Computed values

1. monoclinic HfO2 (P2_1/c), strontium–copper complex (Sr_Hf–Cu_i), charge state +1: r2SCAN meta-GGA (remark: such values missed their lab check) O 1s binding energy shift from the defect-free crystal in the initial-state approximation, for one atom 3.1 Å from the defect centre (lower value of 2 site types at this distance) 0.27 eV, mean O 1s BE shift vs. defect-free bulk in the initial-state approximation (2 atoms 3.1 Å from the defect centre, higher-valued of 2 groups at this distance) 1.58 eV, initial-state O 1s core-level binding energy shift relative to the pristine crystal for an atom 3.5 Å from the defect center -0.21 eV, initial-state O 1s core-level binding energy shift relative to the pristine crystal for an atom 3.8 Å from the defect center -0.32 eV, initial-state O 1s core-level binding energy shift relative to the pristine crystal for an atom 4.1 Å from the defect center 0.52 eV, initial-state O 1s core-level binding energy shift relative to the pristine crystal for an atom 4.7 Å from the defect center 0.49 eV